Simulation summary

fluorine substituting for oxygen in amorphous gallium zinc oxide with Ga:Zn = 1:1 (3-fold O site, pre-defect distances 1.86/1.87 Å to Ga and 1.93 Å to Zn) was studied in DFT-r2SCAN (remark: a learned potential made the glass; not checked against measurements; one site in one model; includes a lasting rearrangement of the glass), where its transition level below conduction band (+1/-1) equals -0.32 eV.
Zr migration by the vacancy mechanism in TaN (space group P-62m) (on Ta's site, paired with a vacancy of Ta) was studied in DFT-r2SCAN, where its Bader charge of Zr (in the lowest state) equals 1.96 e, its magnetic moment of Zr (in the lowest state) equals 0 μB, its relaxation volume (in the lowest state) equals -0.5 Å³ and its shortest Zr-N distance (in the lowest state) equals 2.22 Å.
The band of the torsion of CH3 bonded to N (mixed with the skeletal bend at Hf bonded to three N and S; 2 modes per cell) at the reacting site after the step S-H* + Hf(NMe2)4 → S-Hf(NMe2)3* + HNMe2 on 2×1-reconstructed (100) face of germanium with each row consisting of identically oriented SH–Ge–Ge–H dimers (simulation cell of 1.3 nm²) was studied in r2SCAN+rVV10 (remark: the product may have lower forms), where its share of the named motion in the band equals 43 %.
MoOCl4 adsorbate on a bare m-HfO2(-111) slab (molecular adsorbate, areal density 0.76 nm⁻²) was studied in r2SCAN+rVV10, where its net Bader charge on the adsorbate equals -0.37 e and its vacuum level shift on adsorption equals 0.68 eV.
C interstitial at the Σ5 (210)[001] symmetric tilt GB in fcc Cu (1 C per 0.14 nm² of GB, tension ⊥ GB, 0 K, fixed lateral cell, 30-site bicrystal, min. lateral size 3.6 Å, GB–GB distance 12 Å, ε = 0 at the clean bicrystal's length) was studied in DFT-r2SCAN, where its distance between the Cu-Cu neighbours that the load stretches most (at 0% strain) equals 2.57 Å and its radius of the largest void, to the nearest nucleus (at 0% strain) equals 1.8 Å.
Within RPBE ΔSCF on r2SCAN+rVV10 geometries, a surface Co atom (bonded to 9 Co, and to Si of the adsorbate; level with the adsorbate-free surface's top heavy atom) beside reacted SiMe3(NHSiMe3) (split into C5H16NSi2 (on Co) and CH3 (on Co)) on adsorbate-free Co (0001) facet (adsorption density 0.68 nm⁻²) (remark: its lab check passed, but had no case like this; other products may be lower; about the mean of a spin-split line) is found to have a core-level Co 2p3/2 binding-energy shift (relative to the substrate's own line) of -0.03 eV.
H2O2-mediated Sc–O bond scission in the Sc2O3 model cluster Sc(OH)F(H2O)-OSc(OH)2(H2O) in water without cleavage of the etchant's O–O bond (explicit solvation by 3 further H2O, 1 mol dm⁻³ etchant, mechanism in which the metal first coordinates the new ligand) was studied in ωB97M-V/SMD//B3LYP-D4 (remark: this method missed its lab check; in ωB97M-V/SMD it lies below a neighboring minimum, so is no barrier from that side; includes the metal's uptake of water; the metal may hold too few waters; forms with a further bridge, which can be much lower, were left out), where its Gibbs energy of the second transition state relative to the separated reactants (H transfer, 25 °C) equals -91.1 kJ/mol.
Oxygen interstitial at a 71° mixed dislocation with Burgers vector b = 1/2⟨111⟩ in tantalum (space group Im-3m) (1/2⟨111⟩(110) slip system, dislocation line along ⟨111⟩, one defect every 8.5 Å along the dislocation) was studied in DFT-PBEsol (remark: the same calculation in r2SCAN missed its lab check), where its binding energy to the dislocation (positive if they attract) equals 0.27 eV.
A nearest-neighbor Ga(Zr)–Ti(Zr) pair in monoclinic zirconia (charge -1, atom: Ti with 7 O at 1.88 to 2.40 Å, part of the defect) was studied in PBEsol ΔSCF on r2SCAN geometries (remark: such values missed their lab check, which had only other elements), where its core-level Ti 2p binding-energy shift (relative to Ti on Zr's site at charge 0) equals -0.29 eV.
Within r2SCAN+rVV10, zinc blende ZnS with Cd on 50% of the cation sites (stress-free, one quasi-random Zn24Cd24S48 cell) is found to have a mean Bader charge of Zn of 0.97 e, a mean Bader charge of Cd of 0.93 e and a mean Bader charge of S of -0.95 e.
Within r2SCAN+rVV10//rev-vdW-DF2, the reaction Pt(acac)2(g) + 19 O3(g) → Pt(s) + 6 CO2(g) + 4 CO(g) + 19 O2(g) + 7 H2O(g) (acac: acetylacetonate) (remark: this method missed its lab check, putting depositions too far uphill) is found to have an electronic reaction energy of -69.00 eV, a reaction free energy with each gas at 1 bar (200 °C) of -80.40 eV, a reaction free energy with each gas at 1 bar (300 °C) of -82.76 eV and a reaction free energy with each gas at 1 bar (400 °C) of -85.08 eV.
TiO2 (anatase, 16 f.u.) with Ti partially replaced by 1 Al and 1 V (most favorable arrangement found, cell and ions relaxed, space group Pm, axes referred to ideal anatase, a ≤ b) was studied in r2SCAN+rVV10 (remark: not checked against measurements), where its lattice constant a equals 3.760 Å, its lattice constant b equals 3.765 Å, its lattice constant c equals 9.477 Å, its volume per formula unit equals 33.54 Å³ and its largest deviation of a cell angle from 90° equals 0.2 degrees.
Within harmonic transition-state theory on optB88-vdW//rev-vdW-DF2, the bond-breaking step CH3OH* → CH2OH* + H* on bromine-precovered molybdenum (321), 6.3 Br nm⁻² (A = 1.11 nm²) (remark: the same calculation in rev-vdW-DF2 missed its lab check on clean surfaces' barriers; the layer rearranges into a higher form than its reference, and a lower one may exist; any barrier to entering the layer is left out) is found to have a log10 of the reaction probability per collision from the gas (300 °C, if the layer doesn't block it) of -6.4.
Within DFT-PBEsol, the band of the skeletal bend at CH bonded to two C and Ru (mixed with the antisymmetric Ru-C stretch of CH bonded to two C and Ru; the lower in wavenumber of 2 such; 2 modes per cell) at the reacting site before the step O-Ru(C5H5)* + H2O + H2O → O-Ru(OH)* + CpH + H2O (earlier: RuCp2 binds at O-H and loses Cp as CpH) on low-cristobalite SiO2(101) (single-silanol coverage: 4.9 nm⁻²) (simulation cell of 1.6 nm²) (remark: such values missed their lab check in r2SCAN+rVV10) is found to have a harmonic wavenumber (intensity-weighted mean) of 567 cm-1.
Within HISS, Al on Si's site next to Si on N's site in beta-Si3N4 (space group P63/m) (on the N site with 3 Si neighbours at a mean 1.73 Å, net spin 0 μB at charge +2 and 1 μB at charge +1) (remark: it has rearranged away from the named sites; one charge is never the lowest (negative U); such barriers missed their lab check, and real ones can be far lower) is found to have a Marcus capture barrier (electron capture at charge +2) of 0.93 eV, a classical capture barrier from the configuration-coordinate curves (hole capture at charge +1) of 0.04 eV and a Marcus capture barrier (hole capture at charge +1) of 0.02 eV.
zinc blende GaN co-doped with 16.7% Be and 16.7% Ti on the cation sites (stress-free, Ga32Be8Ti8N48 SQS supercell, one configuration) was studied in HSE06 on r2SCAN+rVV10 geometries (remark: not checked against measurements), where its highest filled level relative to the wurtzite phase's (aligned at the anions) equals -0.35 eV and its lowest empty level relative to the wurtzite phase's (aligned at the anions) equals 0.09 eV.
silicon oxidation by aqueous H2SO5 in the cluster approximation (Si-Si bond of SiH2F-SiH3) (3 additional explicit solvent waters, etchant standard state 1 mol/L, etchant pieces together from the start, non-lowest alternative, single-step oxidation) was studied in ωB97M-V/C-PCM//B3LYP-D4 (remark: this method missed its lab check), where its Gibbs energy barrier at 25 °C (largest rise from the reactants or any minimum reached first) equals 118.6 kJ/mol.
The reaction O(surface) + 2 HF(g) → 2 F(surface) + H2O(g) on reconstructed fluorinated h-La2O3(0001) with F, after substitution of 2.5 O nm⁻² by 2 F apiece (cell area 1.20 nm²) was studied in r2SCAN+rVV10 (remark: not checked against measurements; a rebuilt layer, which a real surface needn't reach), where its mean reaction energy (from zero up to this coverage) equals -2.36 eV and its mean reaction energy (from 1.7 per nm² up to this coverage) equals -2.74 eV.
Within RPBE on r2SCAN geometries, vacancy-mediated Y diffusion in tantalum disilicide (space group P6_222) (replacing tantalum, with a tantalum-site vacancy as its partner) (remark: the same calculation in r2SCAN missed its lab check; an upper bound) is found to have an activation energy of diffusion at a fixed vacancy concentration of 5.27 eV.
Within rev-vdW-DF2, an ordered monolayer of the alcohol C8H18O (R-OH → RO* + H*, R = octyl, H* on a surface anion) on adsorbate-free β-phase Ga2O3(010) (1.46 molecules/nm², 1 per cell) (remark: includes a rearrangement of the surface) is found to have a number of gauche bonds in the tails of 0 per cell, a mean number of bonds to the surface of 1 per molecule and a bond length from the molecule's O to the surface's Ga of 1.83 Å.
Within r2SCAN with semicore states, an O atom (bonded to 1 In and 2 Ga at 1.83 to 2.16 Å) in amorphous indium gallium zinc oxide with an atomic ratio of In:Ga:Zn = 2:3:1 (melt-quench model no. 3, without defects) (remark: such values missed their lab check; a learned potential made the glass) is found to have a quadrupole coupling C_Q of ¹⁷O of 4.80 MHz.
The band of the C-H stretch of CH bonded to two C and Ru (4 modes per cell) at the reacting site after the step O-H* + Ru(EtCp)2 → O-Ru(EtCp)* + EtCpH on hydroxylated α-Al2O3(0001), with 15.3 bridging OH per nm² (1.4 nm² cell) was studied in rev-vdW-DF2 (remark: the product may have lower forms), where its mean length of the stretching bonds equals 1.091 Å.
Within DFT-r2SCAN, a nearest-neighbor Cl(C)–H(i) pair in 4H-silicon carbide (at the k site of C, total magnetic moment 0 μ_B for q = +2 and 1 μ_B for q = +1) (remark: depends on the cell's size) is found to have a mass-weighted displacement ΔQ between the charge states (+2/+1) of 1.54 amu^½ Å and a largest displacement of an atom between the charge states (+2/+1) of 0.26 Å.
An O atom (bonded to 2 Ga and 1 Zn; to 1 In, 2 Ga and 1 Zn without the defect; 1.63 Å from the defect) at an O vacancy (charge +2; the missing O was bonded to 2 Ga and 1 Zn; nearest metals Ga at 1.8 Å, Zn at 1.9 Å, Ga at 2.7 Å, Ga at 2.7 Å and Ga at 3.4 Å) in amorphous In-Ga-Zn oxide (In:Ga:Zn = 2:1:1) was studied in LAK on r2SCAN geometries (remark: such values missed their lab check; a learned potential made the glass), where its quadrupole coupling C_Q of ¹⁷O equals 4.57 MHz.